- monoclinic BaPd$_{2}$SnSb (P2$_{1}$/m): r2SCAN meta-GGA mean Bader charge (Ba) 1.28 e, mean Bader charge (Pd) -0.68 e, mean Bader charge (Sn) 0.19 e, mean Bader charge (Sb) -0.10 e
- triclinic VP$_{2}$O$_{7}$ (P-1): r2SCAN+U electron mass (at 11° from the normal to the ab plane) 7.6 m_e, electron mass (at 10° from b) 31 m_e
- tetragonal VRh$_{5}$Al$_{4}$ (P4/mmm): r2SCAN meta-GGA states at the Fermi level 0.36 per eV per atom
- monoclinic Nd$_{2}$(SO$_{4}$)$_{3}$ (C2/c): r2SCAN meta-GGA mean Bader basin volume (Nd) 15.9 Å³, mean Bader basin volume (S) 3.5 Å³, mean Bader basin volume (O) 15.6 Å³